Pnma Nd2S3(101) on Fd-3m Ge(110), fit 2 was studied in r2SCAN+rVV10, where its work per unit area to separate the interface into two free surfaces equals 0.977 J/m2, its shortest nearest-neighbour distance across the interface equals 2.28 Å and its interfacial dipole shift equals -0.998 eV.
Fm-3m LaSb(100) on F-43m CdTe(100) was studied in r2SCAN+rVV10, where its shortest nearest-neighbour distance across the interface equals 3.12 Å and its interfacial dipole shift equals -0.837 eV.